Cr solute at the (10-11)[1-210] symmetrical tilt grain boundary in hcp Ru, solute coverage of one atom per 0.66 nm² by RPBE (remark: the same calculation in r2SCAN missed its lab check) -> segregation energy at the most stable site, relative to a substitutional site in bulk Ru (negative = favorable segregation) -0.27 eV